Calculated properties

Q: What does PBEsol give for Au1 In1 (space group Fm-3m, No. 225)?
A: The volume per atom is 22.2 Å³ per atom.